DFT results

monoclinic C12H16N2O6S2 (P21/c, #14) by HSE06 => calculated smallest direct band-gap energy E_g,dir 3.80 eV, calculated E_g (with SOC) 3.80 eV
orthorhombic LaGa4Al2 (Immm, #71) by r²SCAN => ε″ (interband, 0.5 eV) 24, ε″ (interband, 0.75 eV) 36, ε″ (interband, 1 eV) 42, ε″ (interband, 1.25 eV) 49, ε″ (interband, 1.5 eV) 34, ε″ (interband, 2 eV) 34
orthorhombic MgCoBO4 (Pnma, #62) by r²SCAN + SOC => spin-orbit-induced spin splitting in the valence band 0.00 meV, linear-in-k valence-band spin-splitting parameter 0.00 eV Å, conduction-band spin splitting 0.00 meV, conduction-band spin-splitting constant α 0.00 eV Å
tetragonal La4Cu4O4SeS3 (P4mm, #99) by r²SCAN shifted to the HSE06 gap => lowest photon energy with direct absorption coefficient α_dir ≥ 1 μm⁻¹ 2.98 eV, calculated energy difference ΔE (absorption onset minus band gap) 0.13 eV, lowest photon energy with direct absorption coefficient α_dir ≥ 10 μm⁻¹ 3.53 eV, 589 nm absorption coefficient due to k-conserving transitions 0.00 per μm, ideal PCE at 0.5 μm absorber thickness (direct transitions only) 4.8 %
monoclinic GdSBr (P21/c, #14) by r²SCAN+rVV10 => calculated energy gap 2.69 eV
tetragonal ordered AgTa0.5Nb0.5O3 (P4/mmm, #123) by r²SCAN => average partial charge on silver by Bader partitioning 0.73 e, average partial charge on tantalum by Bader partitioning 3.07 e, average partial charge on niobium by Bader partitioning 2.93 e, average partial charge on oxygen by Bader partitioning -1.24 e
cubic MnIr2Zn (Fm-3m, #225) by r²SCAN => volume 13.6 A^3/atom
tetragonal CeTiGe (I4/mmm, #139) by r²SCAN => bulk modulus B_0 73 GPa
orthorhombic Y2NiPtSi4 (Amm2, #38) by r²SCAN => ε″ (interband, 0.5 eV) 58, ε″ (interband, 0.75 eV) 36, ε″ (interband, 1 eV) 26, ε″ (interband, 1.25 eV) 19, ε″ (interband, 1.5 eV) 17, ε″ (interband, 2 eV) 16
rhombohedral Tl4Tb3ErS8 (R-3m, #166) by r²SCAN+rVV10 (remark: 4f levels left out) => calculated energy gap 1.71 eV
monoclinic FeP2O7 (P21, #4) by r²SCAN+U => volume 13.6 A^3/atom
monoclinic SrLaAgS3 (P21/m, #11) by r²SCAN+rVV10 => average volume of silver atoms by Bader partitioning 18.8 Å3, average volume of strontium atoms by Bader partitioning 18.8 Å3, average volume of lanthanum atoms by Bader partitioning 20.9 Å3, average volume of sulfur atoms by Bader partitioning 28.1 Å3